Y11Ag4In9 in Cmmm, (001) surface by r²SCAN => surface energy 1.23 J/m2